* clean (100)-oriented TiN surface, reaction [C4H9S]* + Ru(EtCp)(NC4H4) → EtCp* + [C4H9S]Ru(NC4H4) (Ru(EtCp)(NC4H4) = (ethylcyclopentadienyl)(pyrrolyl)ruthenium) at a full inhibitor layer of butanethiol (bound by BuSH → C4H9S* + ½ H2; 5.6 per nm²), 1.78 nm² cell: rev-vdW-DF2//r2SCAN+rVV10 (remark: not checked against measurements; from a constrained structure, not a true saddle; its electronic state is in doubt; the reference layer relaxed to a lower form) activation barrier (from the adsorbed state) 8.79 eV